DFT-PBEsol run on ScTaH2 in Pmmm, no. 47 finished: mean atomic volume = 11.2 Å³/atom